DFT results

Q: What does r2SCAN+rVV10 give for LaVSe4 in P-6m2?
A: The degree of spin polarisation around E$_F$ is 87.28 % and the maximum local spin moment is 2.190 μ_B.

Q: What does DFT (PBE) give for rhombohedral Ta$_4$WC$_5$ in R$\bar{3}$m ((0001)-plane biaxial strain: +0.75%)?
A: The density of states N(E) averaged over approximately E$_F$ ± 0.2 eV is 0.355 states/eV per atom, the E(ε) − E(0) is 2.126 meV/atom and the mean biaxial stress (tension positive) is 4.321 GPa.

Task: estimate the WC result for LiCaAlF6 in P312.
Answer: calculated energy band gap 7.79 eV
Experiment gives LiCaAlF6 (Li2ZrF6 type, P-31c) a band gap of 12.65 eV.

Task: estimate the DFT-LDA result for tetragonal Rb$_2$LiBiCl$_6$ in P4/mmm (at the lattice parameters of Cs$_2$LiBiCl$_6$).
Answer: average nearest-neighbour interatomic distance 2.734 angstrom and average nearest-neighbor distance at the 17-coordinate Rb site 3.851 angstrom

Q: What does r2SCAN meta-GGA give for rhombohedral YInAlGaO$_6$ in R3 ((0001)-plane biaxial strain: +1%)?
A: The unit-cell parameter a is 5.326 angstrom, the length of lattice vector c is 13.17 angstrom, the ρ is 6.104 g cm⁻³, the average nearest-neighbour interatomic distance is 1.976 angstrom, the minimum first-shell coordination distance d$_{min}$ of In is 2.147 angstrom and the maximum first-shell In–neighbour separation r$_{max}$ is 2.291 angstrom.

Q: What does rSCAN give for a free-standing 2D crystal of InSbS$_3$ (at the lattice parameters of BiSbS$_3$) (remark: doubtful)?
A: The EA is 5.50 eV.

Task: estimate the SevenNet-0 (machine-learned potential) result for tetragonal W$_3$MoGeSi$_7$ in I4mm ((110)-plane biaxial strain: +1.5%).
Answer: V/N 14.0 Å^3/atom

Q: What does DFT (PBEsol) give for orthorhombic MoSb$_2$ in Pnnm ((001)-plane biaxial strain: +0.8%) (remark: doubtful)?
A: The length of lattice vector c is 3.126 angstrom, the maximum first-shell Sb–neighbour separation r$_{max}$ is 3.126 angstrom and the ε$_{zz}$ (z normal to the (001) plane) is -1.327 %.

Q: What does rSCAN give for tetragonal Sr$_2$CeWS$_6$ in P4/mmm?
A: The density of states N(E) averaged over approximately E$_F$ ± 0.2 eV is 0.461 states/eV per atom.

Q: What does DFT (PBEsol) give for monoclinic ordered Zr$_{0.25}$Ti$_{0.75}$O$_2$ in Cm (at p = 10 GPa) (remark: doubtful)?
A: The m$_e$* is 2.00 mₑ.

Task: estimate the PET-OMAD-S (machine-learned potential) result for GaAlAsSb in R3m.
Answer: V/N 25.6 Å^3/atom

Task: estimate the DFT-LDA result for monoclinic ordered Hf$_{0.5}$Zr$_{0.5}$O$_2$ in P2$_1$/m (remark: doubtful: it includes the strain energy of another functional's geometry).
Answer: heat of formation -3.90 eV atom⁻¹

Task: estimate the DFT (PBEsol) result for rhombohedral ordered RuGe$_{0.25}$Si$_{0.75}$ in R3 ((0001)-plane biaxial strain: -1%).
Answer: V/N 13.0 Å^3/atom

Task: estimate the DFT (PBE) result for rhombohedral ZnSiN$_2$ in R3m.
Answer: elastic constant C$_{13}$ 80.69 GPa, elastic constant C$_{33}$ 341.0 GPa and elastic constant C$_{44}$ 75.40 GPa

Task: estimate the DFT (PBEsol) result for trigonal Pd$_5$CuSn$_6$ in P$\bar{3}$m1.
Answer: heat of formation -0.47 eV atom⁻¹

Task: estimate the DFT-LDA result for hcp Nb.
Answer: lowest optical phonon frequency at Γ (imaginary shown as negative) -71.29 cm-1

Task: estimate the MACE-MPA-0 (machine-learned potential) result for rock salt ScP.
Answer: modulus of rigidity (Hill average) 73.78 GPa, Young's modulus (Voigt–Reuss–Hill average) 178.2 GPa, elastic constant C$_{11}$ 239.6 GPa, elastic constant C$_{12}$ 32.59 GPa and elastic constant C$_{44}$ 58.65 GPa

Q: What does r2SCAN meta-GGA give for cubic YScO$_3$ in Pm$\bar{3}$m?
A: The V/N is 12.7 Å^3/atom.

Task: estimate the r2SCAN meta-GGA result for monoclinic Mn$_3$Cu$_3$GaO$_8$ in C2/m.
Answer: maximum local spin moment 3.610 μ_B

Task: estimate the rigid-ion Morse (force field) result for tetragonal Ba$_2$TiSnO$_6$ in P4/mmm (uniaxial strain ε = +1.5% along [110]).
Answer: E(ε) − E(0) 2.157 meV/atom and stress along the uniaxial loading direction (positive for tension) 3.405 GPa

Task: estimate the rev-vdW-DF2 result for hexagonal MnVN$_2$Br$_2$ in P$\bar{6}$m2 ((0001)-plane biaxial strain: -0.75%).
Answer: density of states N(E) averaged over approximately E$_F$ ± 0.2 eV 0.509 states/eV per atom, degree of spin polarisation around E$_F$ 34.88 %, maximum local spin moment 4.175 μ_B, E(ε) − E(0) 1.297 meV/atom and mean biaxial stress (tension positive) -1.588 GPa

Q: What does rev-vdW-DF2 give for WVSeTe3 in P3m1?
A: The heat of formation is -0.27 eV atom⁻¹.

Task: estimate the PBE+D3(BJ) result for PSeS in C2/m.
Answer: harmonic average of the effective mass of holes over crystal directions 0.271 mₑ

Task: estimate the MACE-MPA-0 (machine-learned potential) result for ZnSiO$_3$ ilmenite (uniaxial strain ε = +1.5% along [1$\bar{1}$00]).
Answer: E(ε) − E(0) 1.675 meV/atom and stress along the uniaxial loading direction (positive for tension) 3.761 GPa

Task: estimate the MACE-MPA-0 (machine-learned potential) result for cubic NiSc in Pm$\bar{3}$m ((001)-plane biaxial strain: -1.5%).
Answer: E(ε) − E(0) 4.484 meV/atom and mean biaxial stress (tension positive) -2.992 GPa

Q: What does SevenNet-0+D3(BJ) (machine-learned potential) give for W4S5Te3 in Pm?
A: The modulus of rigidity (Hill average) is 15.09 GPa, the Young's modulus (Voigt–Reuss–Hill average) is 41.07 GPa and the Poisson's ratio (Hill) is 0.360.

Q: What does DFT (PBEsol) give for a free-standing 2D crystal of VPtS$_2$Se$_2$?
A: The density of states N(E) averaged over approximately E$_F$ ± 0.2 eV is 0.383 states/eV per atom, the degree of spin polarisation around E$_F$ is 67.80 % and the maximum local spin moment is 1.190 μ_B.

Q: What does DFT (PBEsol) give for tetragonal YSc$_2$GaN$_4$ in I4/mmm?
A: The harmonic average of the effective mass of holes over crystal directions is 0.422 mₑ, the modulus of rigidity (Hill average) is 122.3 GPa, the Young's modulus (Voigt–Reuss–Hill average) is 303.4 GPa, the elastic constant C$_{11}$ is 332.3 GPa and the elastic constant C$_{12}$ is 88.89 GPa.

Task: estimate the r2SCAN meta-GGA result for CuAl3 in C2/m (+1.2% uniaxial strain along [100]).
Answer: density of states N(E) averaged over approximately E$_F$ ± 0.2 eV 0.337 states/eV per atom

Task: estimate the PET-OMAD-S+D3(BJ) (machine-learned potential) result for trigonal ordered AlSe$_{0.5}$S$_{0.5}$ in P$\bar{3}$m1.
Answer: heat of formation -0.74 eV atom⁻¹

Task: estimate the DFT-LDA result for cubic ordered Si$_{0.5}$Sn$_{0.5}$ in Pm$\bar{3}$m.
Answer: density of states N(E) averaged over approximately E$_F$ ± 0.2 eV 0.562 states/eV per atom and average Fermi velocity 13.43 10⁵ m/s

Q: What does PBEsol+D3 give for cubic Cs$_2$CdPbF$_6$ in Fm$\bar{3}$m?
A: The V/N is 19.6 Å^3/atom.